Computed values

formula  system  functional  remark  result
an isolated pair of neutral Br and Nb atoms  lowest electronic state found, relative to the separate atoms  scalar-relativistic LDA  not checked against measurements  interaction energy (1.3 Å apart) 48.46 eV; interaction energy (1.4 Å apart) 30.11 eV; interaction energy (1.5 Å apart) 17.96 eV; interaction energy (1.6 Å apart) 9.859 eV; interaction energy (1.8 Å apart) 0.943 eV; interaction energy (2 Å apart) -2.888 eV
isolated neutral Sc–Hf atom pair  lowest state found, E(AB) − E(A) − E(B)  scalar-relativistic CCSD(T)  not checked against measurements; lacks spin-orbit coupling, which matters here; less sure, as one determinant describes the pair poorly  interaction energy (1.8 Å apart) 2.966 eV; interaction energy (2 Å apart) 0.545 eV
an isolated pair of neutral K and Sb atoms  lowest electronic state found, relative to the separate atoms  scalar-relativistic CCSD(T)  not checked against measurements  interaction energy (0.25 Å apart) 10044.2 eV; interaction energy (0.3 Å apart) 6640.8 eV; interaction energy (0.35 Å apart) 4482.1 eV; interaction energy (0.4 Å apart) 3151.6 eV; interaction energy (0.45 Å apart) 2293.6 eV; interaction energy (0.5 Å apart) 1721.0 eV
an isolated pair of neutral Ni and Lu atoms  lowest electronic state found, relative to the separate atoms  scalar-relativistic CCSD(T)  not checked against measurements; less sure, as one determinant describes the pair poorly  interaction energy (1 Å apart) 126.8 eV; interaction energy (1.1 Å apart) 75.32 eV; interaction energy (1.2 Å apart) 44.41 eV
isolated neutral Rb–Re atom pair  lowest state found, E(AB) − E(A) − E(B)  scalar-relativistic LDA  not checked against measurements  interaction energy (0.8 Å apart) 578.0 eV; interaction energy (0.9 Å apart) 357.6 eV; interaction energy (1 Å apart) 224.3 eV
an isolated pair of neutral Al and Kr atoms  lowest electronic state found, relative to the separate atoms  scalar-relativistic Hartree-Fock  not checked against measurements  interaction energy (1.8 Å apart) 6.452 eV; interaction energy (2 Å apart) 3.554 eV; interaction energy (2.2 Å apart) 2.072 eV; interaction energy (2.4 Å apart) 1.259 eV; interaction energy (2.6 Å apart) 0.781 eV; interaction energy (2.8 Å apart) 0.486 eV
an isolated pair of neutral Tc and Pb atoms  lowest electronic state found, relative to the separate atoms  scalar-relativistic PBE0  not checked against measurements  interaction energy (0.9 Å apart) 464.8 eV; interaction energy (1 Å apart) 293.9 eV
isolated neutral B–S atom pair  lowest state found, E(AB) − E(A) − E(B)  scalar-relativistic LDA  not checked against measurements  interaction energy (0.7 Å apart) 88.84 eV; interaction energy (0.8 Å apart) 56.69 eV; interaction energy (0.9 Å apart) 33.71 eV; interaction energy (1 Å apart) 17.62 eV; interaction energy (1.1 Å apart) 7.006 eV; interaction energy (1.2 Å apart) 0.366 eV
isolated neutral Li–K atom pair  lowest state found, E(AB) − E(A) − E(B)  scalar-relativistic LDA  not checked against measurements  interaction energy (0.6 Å apart) 115.3 eV; interaction energy (0.7 Å apart) 77.28 eV; interaction energy (0.8 Å apart) 53.35 eV; interaction energy (0.9 Å apart) 36.82 eV; interaction energy (1 Å apart) 25.15 eV; interaction energy (1.1 Å apart) 17.07 eV
an isolated pair of neutral C and Mn atoms  lowest electronic state found, relative to the separate atoms  scalar-relativistic MP2  not checked against measurements  interaction energy (0.8 Å apart) 52.00 eV; interaction energy (0.9 Å apart) 27.17 eV; interaction energy (1.2 Å apart) 1.613 eV; interaction energy (1.3 Å apart) -1.250 eV; interaction energy (1.4 Å apart) -3.023 eV
isolated neutral N–Pt atom pair  lowest state found, E(AB) − E(A) − E(B)  scalar-relativistic r2SCAN  not checked against measurements  interaction energy (0.2 Å apart) 8554.2 eV; interaction energy (0.25 Å apart) 5271.3 eV; interaction energy (0.3 Å apart) 3434.1 eV; interaction energy (0.35 Å apart) 2302.2 eV; interaction energy (0.4 Å apart) 1594.5 eV; interaction energy (0.45 Å apart) 1138.6 eV
isolated neutral Li–As atom pair  lowest state found, E(AB) − E(A) − E(B)  scalar-relativistic CCSD(T)  not checked against measurements  interaction energy (1.4 Å apart) 5.105 eV; interaction energy (1.5 Å apart) 3.494 eV; interaction energy (1.6 Å apart) 2.000 eV; interaction energy (1.8 Å apart) 0.209 eV; interaction energy (2 Å apart) -0.927 eV